Relaxed structures from a DFT study of these cases:
- bulk polar (Pca21) Hf0.5Zr0.5O2; ordered alloy, stress-free
- bulk fluorite-type CoSi2; stress-free
- a shorted capacitor of polar (Pca21) Hf0.5Zr0.5O2 (001) between Si-ended CoSi2(001) electrodes; 8 cation planes thick, ordered alloy, fluorite-type CoSi2 strained to fit the film, abrupt single-domain model

They can include metastable forms, forms that only their symmetry keeps from distorting, and reference structures, such as a clean host or a free molecule. Many lattices were held, and may come from another functional. Learned potentials proposed many of the starting structures, and made any amorphous part.

A periodic stack of film and electrode (6 Co, 8 Hf, 1 N, 32 O, 16 Si and 8 Zr atoms), relaxed in r2SCAN+rVV10 with its third lattice vector free:
71
Lattice="0.0015 5.0351 0 -5.2453 0 0 -2.4761 0.1389 31.422" pbc="T T T"
O -1.881 0.936 0.658
O -4.513 1.609 0.678
O -1.206 3.596 1.234
O -3.853 3.992 1.233
Hf -5.06 2.624 2.483
Zr -2.44 4.984 2.484
O -0.679 0.94 3.219
O -3.309 1.648 3.197
O -1.377 3.61 3.756
O -4.021 3.994 3.76
Zr -2.772 2.622 5.023
Hf -5.398 4.961 5.019
O -1.909 0.911 5.725
O -4.536 1.616 5.752
O -1.195 3.597 6.291
O -3.839 3.986 6.294
Hf -5.061 2.628 7.55
Zr -2.44 4.975 7.556
O -0.676 0.936 8.277
O -3.309 1.645 8.265
O -1.377 3.602 8.819
O -4.018 3.991 8.831
Zr -2.778 2.624 10.094
Hf -5.399 4.961 10.079
O -1.914 0.904 10.77
O -4.544 1.613 10.829
O -1.194 3.597 11.348
O -3.851 3.989 11.369
Hf -5.057 2.635 12.631
Zr -2.447 4.995 12.599
O -3.284 1.681 13.295
O -5.958 0.964 13.377
O -1.366 3.614 13.86
O -4.003 4.037 13.936
Zr -2.822 2.693 15.191
Hf -5.461 4.947 15.152
O -4.431 1.558 15.73
O -1.647 1.221 16.197
O -1.448 3.774 16.329
O -4.064 3.966 16.56
Hf -5.409 2.389 17.432
Zr -2.612 4.996 17.856
N -3.844 1.518 18.474
O -6.252 3.831 18.731
O -6.476 1.276 18.777
Si -3.852 1.679 20.222
Si -6.383 1.358 20.448
Si -6.032 3.783 20.404
Si -3.542 4.11 20.413
Co -4.99 0.242 21.645
Co -2.337 2.692 21.632
Si -6.289 1.468 23.108
Si -3.663 1.475 23.093
Si -6.28 3.985 23.105
Si -3.653 3.99 23.05
Co -2.359 0.211 24.458
Co -4.963 2.727 24.462
Si -6.277 1.471 25.847
Si -3.658 1.461 25.85
Si -6.288 3.986 25.803
Si -3.662 3.981 25.814
Co -4.978 0.173 27.267
Co -2.349 2.755 27.264
Si -3.77 3.874 28.501
Si -6.402 4.101 28.506
Si -3.491 1.334 28.605
Si -6.12 1.594 28.602
O -3.872 3.854 30.179
O -6.497 4.1 30.184
Zr -5.256 2.773 31.369
Hf -2.629 5.081 31.403

A periodic stack of film and electrode (6 Co, 8 Hf, 1 N, 32 O, 16 Si and 8 Zr atoms), relaxed in r2SCAN+rVV10 with its third lattice vector free:
71
Lattice="0.0015 5.0351 0 -5.2453 0 0 0.4656 2.4718 31.1432" pbc="T T T"
Zr -2.801 2.676 0.039
O -1.923 0.908 0.597
O -4.549 1.607 0.649
O -1.247 3.584 1.249
O -3.891 4.011 1.245
Hf -5.083 2.632 2.5
Zr -2.458 5 2.503
O -0.69 0.933 3.187
O -3.31 1.687 3.152
O -1.385 3.612 3.759
O -4.029 4.019 3.758
Zr -2.797 2.641 5.038
Hf -0.177 4.97 5.031
O -1.947 0.907 5.683
O -4.574 1.653 5.705
O -1.231 3.602 6.29
O -3.876 4.014 6.288
Hf -5.081 2.647 7.557
Zr -2.46 4.986 7.566
O -0.683 0.933 8.233
O -3.311 1.683 8.207
O -1.38 3.607 8.816
O -4.026 4.02 8.817
Zr -2.798 2.633 10.091
Hf -0.176 4.975 10.084
O -1.951 0.897 10.728
O -4.579 1.659 10.751
O -1.231 3.598 11.348
O -3.876 4.017 11.346
Hf 0.172 2.652 12.609
Zr -2.452 4.976 12.621
O -3.291 1.695 13.23
O -0.659 5.949 13.256
O -1.362 3.593 13.88
O -4.01 4.024 13.881
Zr -2.798 2.605 15.127
Hf -0.18 4.992 15.12
O -1.952 5.914 15.719
O -4.578 1.671 15.761
O -1.248 3.585 16.443
O -3.896 4.025 16.443
Hf 0.231 2.752 17.671
Zr -2.397 4.858 17.7
O -1.002 6.27 18.284
O -3.64 6.4 18.288
Si -3.701 3.793 19.955
Si -1.05 3.783 19.954
Si -3.643 6.29 20.018
Si -1.055 6.296 20.014
Co -2.371 2.514 21.265
Co 0.255 5.085 21.269
Si -3.675 3.803 22.683
Si -1.062 3.801 22.675
Si -3.682 6.317 22.733
Si -1.051 6.32 22.734
Co 0.251 2.577 24.096
Co -2.363 5.033 24.104
Si -3.661 6.333 25.417
Si -1.064 6.346 25.447
Si -3.692 3.803 25.487
Si -1.05 3.812 25.483
Co 0.264 5.196 26.91
Co -2.379 2.474 26.976
Si -3.809 3.709 28.066
Si -1.237 4.009 28.056
Si -3.417 6.05 28.229
Si -0.819 6.549 28.282
N 0.019 3.118 29.024
O -1 6.08 29.904
O -3.597 6.307 29.884
Hf 0.282 7.397 31.096
